Simulation summary

formula	symmetry	system	theory	remark	result
α-cristobalite SiO2(101) with 4.9 NH2 per nm²	-	etch step (*O)Si(OH)3 + H2O(g) → *OH + Si(OH)4(g) (H2O breaking the last Si-O back bond; once the site has reacted with 2 H2O), 1.63 nm² cell	transition-state theory on HSE06-D3(BJ)//r²SCAN+rVV10 with a ωB97M-V cluster correction	r2SCAN+rVV10 missed its lab check on barriers; a lower path may exist; the surface is metastable, as it has a lower form	log10 of the rate of crossing the barrier in s⁻¹ (from the gas at 1 Torr, per free site, 25 °C) -18.8; log10 of the rate of crossing the barrier in s⁻¹ (from the gas at 1 Torr, per free site, 250 °C) -10.4; log10 of the rate of crossing the barrier in s⁻¹ (from the gas at 1 Torr, per free site, 600 °C) -5.8; log10 of the rate constant of crossing the barrier in s⁻¹ (from the adsorbed state, 25 °C) -16.6; log10 of the rate constant of crossing the barrier in s⁻¹ (from the adsorbed state, 250 °C) -4.2; log10 of the rate constant of crossing the barrier in s⁻¹ (from the adsorbed state, 600 °C) 2.4
amorphous-phase InGaZnO4	-	O atom (bonded to 2 In and 1 Zn; to 2 In and 2 Ga without the defect; 3.24 Å from the defect) at an O vacancy holding one H (charge -1; as H on metal; the missing O was bonded to 1 In and 2 Ga; nearest metals Ga at 1.7 Å, Ga at 1.8 Å, In at 2.4 Å, Zn at 2.8 Å and Zn at 3.2 Å)	r2SCAN	such values missed their lab check; a learned potential made the glass; metals trap two of the electrons, and in HSE06 such forms are almost never as stable as charge +1	quadrupole coupling C_Q of ¹⁷O -3.46 MHz; field-gradient asymmetry η 0.78
second transition state in the aqueous cleavage of the Si-B bond of SiH2(OH)-BH3⁻ (a cluster model of boron-doped silicon) by acid hydrolysis with H3O⁺	-	3 further explicit waters, etchant at 1 mol/L, direct path with no adduct; at this point: Si-O forms and Si-B breaks	B3LYP-D4/C-PCM	-	Si-B distance (bond to the leaving group) 2.405 Å; magnitude of the imaginary frequency 85 cm-1; Si-O distance (forming bond) 2.550 Å; angle between the forming bond and the bond to the leaving group 155 degrees
bare cubic TaN(100), distorted	-	Cl atom (in Cl2In; bonded to In, and to Ta of the surface; one of 2 alike) of reacted InCl3 (split into Cl2In (on Ta) and Cl (on Ta)), coverage 0.65 per nm²	r²SCAN on r²SCAN+rVV10 geometries	the thin slab distorts; the surface is metastable, as it has a lower form; other products may be lower	Bader charge of Cl (ground state) -0.67 e; Bader charge of Cl (with the core hole, counting its charge) -0.03 e; adsorbate's gain of Bader electrons with the core hole (which overstates the charge transfer) 0.54
ligand-exchange pathway from ReF6 + TiCl4 to ReClF5 + TiCl3F in the gas phase	-	-	r²SCAN-D4//ωB97X-D3(BJ)	not checked against measurements; strong spin-orbit coupling is left out	transition-state enthalpy at 298 K (relative to the separated reactants, doublet path, step 1 of 2) 51.8 kJ/mol
wurtzite GaN	P63mc	Fe on Ga's site next to P on N's site, charge +1, spin 2, about C3v symmetry, nucleus: Ga with 3 N at 1.92 to 1.93 Å and 1 P at 2.26 Å, 3.71 Å from the atom with the most spin, mean of 3 alike	HSE06	may be spin-contaminated	quadrupole coupling eQVzz/h of ⁶⁹Ga 19.6 MHz; field-gradient asymmetry η 0.47; net spin on the atom (in its Voronoi cell) 0.009 electrons; net s spin on the atom (in its PAW sphere) 0.002 electrons; net p spin on the atom (in its PAW sphere) 0.008 electrons
the transition state of the gas-phase reaction HfCp2Cl2 + SiH(OSiH3)3 → HfHCpCl2 + Si(OSiH3)3(cyclo[CHCHCHCHCH])	-	singlet path; second reactant: a molecular model of a hydride; surface modeled: silica	ωB97X-D3(BJ)	-	Hf-C distance (breaking bond) 2.53 Å; Hf-C Mayer bond order (breaking bond) 0.74; Si-H distance (breaking bond) 1.61 Å; Si-H Mayer bond order (breaking bond) 0.45; Hf-H distance (forming bond) 1.94 Å; Hf-H Mayer bond order (forming bond) 0.46
outward hopping of atomic O at the Rh(111) facet	-	the most weakly bound atom of an adsorbed layer of 14.2 O atoms/nm² (8 per cell), with the others left on the surface, from its most stable site 2.15 to 4.3 Å deep to that up to 2.15 Å deep	RPBE + harmonic transition-state theory on rescaled rev-vdW-DF2 geometries and vibrations	not checked against measurements	log10 of the rate constant in s⁻¹ (200 °C) 1.4; log10 of the rate constant in s⁻¹ (300 °C) 3.5; log10 of the rate constant in s⁻¹ (400 °C) 4.9
Ge(001)-(2×1):Cl	-	reaction SiH4(g) + Cl* → SiH3* + HCl(g) (exchange with a surface group; the two bonds swap partners) at a surface Sn atom next to Ge, 2.56 nm² cell	RPBE//r²SCAN+rVV10	not checked against measurements	adsorption energy before reaction (negative if bound) 0.33 eV; reaction energy (from the separated reactants to the separated products) 0.28 eV; reaction energy (from the separated reactants to the adsorbed products, before desorption) 0.89 eV; desorption energy of the gaseous product -0.61 eV
non-crystalline In–Ga–Zn oxide with [In]:[Ga]:[Zn] = 2:1:3	-	In atom (bonded to 6 O; 3.31 Å from the defect) at interstitial H (charge -1; as H on metal; nearest metals Zn at 1.7 Å, Zn at 1.9 Å, Zn at 2.5 Å, Zn at 2.8 Å and Zn at 3.1 Å)	LAK on r²SCAN geometries	such values missed their lab check, which had only other elements; a learned potential made the glass; usually not the lowest form at this charge; includes a lasting rearrangement of the glass	quadrupole coupling C_Q of ¹¹⁵In -116 MHz
amorphous Ga-Zn oxide (Ga:Zn = 1:5)	-	O atom (bonded to 1 Ga and 2 Zn at 1.83 to 2.00 Å), defect-free, quenched sample 7	HSE06 on r²SCAN geometries	such values missed their lab check; a learned potential made the glass	quadrupole coupling C_Q of ¹⁷O -1.97 MHz
F_O defect in a-Ga-Zn-O (Ga/Zn = 1/1)	-	at an O site originally bonded to Ga at 1.84 Å, Ga at 1.89 Å, Zn at 1.91 Å	HISS	a learned potential made the glass; not checked against measurements; one site in one model; includes a lasting rearrangement of the glass	Fermi level, counted upwards from the conduction band minimum, at which the ion takes two electrons and parts into a neutral O vacancy and a distant ion (charge +1) -0.20 eV
gaseous Ir(dmae)	-	name: (2-dimethylaminoethoxo)iridium	G0W0@ωB97X-D3(BJ)//ωB97X-D3(BJ)	not checked against measurements	binding energy of occupied level 13 (counted from the highest, with levels of like energy grouped) 15.0 eV; binding energy of occupied level 14 (counted from the highest, with levels of like energy grouped) 15.4 eV; binding energy of occupied level 15 (counted from the highest, with levels of like energy grouped) 16.5 eV; binding energy of occupied level 16 (counted from the highest, with levels of like energy grouped) 17.2 eV; binding energy of occupied level 17 (counted from the highest, with levels of like energy grouped) 19.7 eV; binding energy of occupied level 18 (counted from the highest, with levels of like energy grouped) 21.4 eV
Ir(acetylacetonate)(CO) adsorbate on the Ir(100) slab	-	acac: acetylacetonate	r²SCAN+rVV10//rev-vdW-DF2	the same calculation in rev-vdW-DF2 missed its lab check	formation energy (against Ir(s), CH4(g), H2O(g) and H2(g)) 5.46 eV
single platinum adatom on Pt(111) under a 3% biaxial tensile strain	-	-	RPBE	not checked against measurements	hopping diffusion barrier in the easiest direction 0.413 eV
the reaction Hf(NH)F3* → Hf(HF)NF2* on Hf/N-terminated HfN(100)	-	-	harmonic transition-state theory on optB88-vdW//rev-vdW-DF2	the same calculation in rev-vdW-DF2 missed its lab check on barriers; probably too high; no saddle, and the path may rise further	log10 of the forward rate constant in s⁻¹ (200 °C) -18.7; log10 of the forward rate constant in s⁻¹ (300 °C) -13.0; log10 of the forward rate constant in s⁻¹ (400 °C) -9.0
Cl substituting for Si at the coincidence interface of tetragonal MoSi2(110) with TiN(001)	-	most stable site, one solute atom per 1.06 nm², matched at 6:12 surface cells, rotated by 1.7°, TiN strained by 2.7% and -3.8%	r2SCAN	an idealized interface, with no sites tried inside the TiN	shortest Cl-Ti distance from the solute 2.37 Å; shortest Cl-Mo distance from the solute 2.52 Å; shortest Cl-Si distance from the solute 2.62 Å; shortest Cl-N distance from the solute 2.96 Å; Bader charge of the Cl solute -0.71 e; Voronoi volume of the Cl solute 15.3 Å³
the reaction 3/2 [Al(N(CH3)2)3]2(g) + Ni(CH2CHCH2)Cp(g) → NiAl(s) + Al(N(CH3)2)2Cp(g) + Al(CH2CHCH2)(N(CH3)2)2(g) + 5 CH3NCH2(g) + 5/2 H2(g)	-	-	ωB97M-V with measured sublimation enthalpies and rev-vdW-DF2's formation energy of the solid	this method missed its lab check	reaction enthalpy at 298 K 7.64 eV
rhombohedral bismuth selenide	-	Ga_Bi defect	DD-RSH-CAM	a further charge may be stable; this method missed its lab check	only stable charge 0.00 e
deposition reaction TiBr4 + 2 SiHCl3 + 4 H2 → TiSi2 + 4 HBr + 6 HCl (solid TiSi2, all other species gaseous)	-	-	ωB97M(2) with measured sublimation enthalpies and rev-vdW-DF2's formation energy of the solid	the same calculation in ωB97M-V missed its lab check	reaction enthalpy at 298 K 7.10 eV
zinc-blende GaP	F-43m	N on P's site next to a vacancy of P, charge 0, spin 1/2, about C1 symmetry, nucleus: Ga with 1 N at 2.03 Å and 3 P at 2.38 to 2.40 Å, 3.39 Å from the atom with the most spin	HSE06	this charge is never the stable one; the isotropic part lacks core polarization	principal ⁶⁹Ga hyperfine value (smallest in size) 84.5 MHz; principal ⁶⁹Ga hyperfine value (middle in size) 85.7 MHz; principal ⁶⁹Ga hyperfine value (largest in size) 99.3 MHz
non-crystalline In–Ga–Zn oxide with [In]:[Ga]:[Zn] = 4:2:3	-	In atom (neighbours O at 2.11, 2.13, 2.14, 2.15 and 2.18 Å; nearest metal Zn at 3.11 Å; 7.48 Å from the defect) at an O vacancy holding one H (charge 0; as H on metal; the missing O was bonded to 2 In and 1 Zn; nearest metals Zn at 1.8 Å, In at 1.8 Å, In at 3.3 Å, Ga at 3.5 Å and In at 3.5 Å)	LAK on r²SCAN geometries	a learned potential made the glass; it may ionize in a larger cell; this form is never the stable one in HSE06	net s spin on the atom (in its PAW sphere) 0.003 electrons; net p spin on the atom (in its PAW sphere) 0.002 electrons; net d spin on the atom (in its PAW sphere) 0.000 electrons
hydroxylated β-Ga2O3(010) with 5.8 terminal and 5.8 bridging OH/nm²	-	reaction O-H* + In(acac)3 → O-In(acac)2* + Hacac (first ligand exchange), 1.37 nm² cell	r²SCAN+rVV10	not checked against measurements	reaction energy (from the separated reactants to the separated products) -0.97 eV; reaction energy (from the separated reactants to the separated products, at the best site found) -1.33 eV; reaction energy (from the separated reactants to the adsorbed products, before desorption) -1.77 eV; desorption energy of the gaseous product 0.80 eV
Nb(CH3O)5···HCOOH precursor complex on the gas-phase protolysis pathway to Nb(CH3O)4(HCOO) + CH3OH	-	singlet	PBE0-D3(BJ)//ωB97X-D3(BJ)	not checked against measurements	enthalpy at 298 K relative to the separated reactants -38.5 kJ/mol